First-principles data

formula & symmetry & system & method & remark & surface energy per unit area [J/m2] \\
\hline
SrCa2Al & P4/mmm, tetragonal & (110) slab, 5.3 Å thick layer & DFT-LDA & - & 0.72 \\
potassium borohydride & P42/nmc, tetragonal & (001) slab, 16.3 Å thick layer & DFT-LDA & - & 0.18 \\
SrPtO3 & R-3 & (11-20) surface, 8.3 Å film & HSEsol+SOC & doubtful: it includes the strain energy of another functional's geometry & 1.21 \\
Rb3Na2AuSb2 & R-3m, rhombohedral & (11-20) slab, 11.5 Å thick layer & r2SCAN+D4 & - & 0.38 \\